DFT results

## t-Hf<sub>0.5</sub>Zr<sub>0.5</sub>O<sub>2</sub>:Be (P42/nmc) with 6.25% Be on the cation sublattice and 3.12% charge-compensating V_O on the O sublattice, zero stress, one Hf<sub>15</sub>Zr<sub>15</sub>Be<sub>2</sub>O<sub>62</sub> special quasirandom structure (SQS)
r²SCAN+rVV10 results
crystal volume per cation-sublattice site: 32.94 Å3

## polar orthorhombic (Pca21) HfO<sub>2</sub> with Ca on 3.12% of the cation sites and compensating vacancies on 1.56% of the O sites, ε<sub>xx</sub> = ε<sub>yy</sub> = +3% referred to the polar phase's (111) plane, this phase's own lowest-energy orientation, one SQS realization, Hf<sub>31</sub>CaO<sub>63</sub>
r²SCAN+rVV10 results
crystal volume per cation-sublattice site: 34.37 Å3
mean biaxial stress (tension positive): 8.9 GPa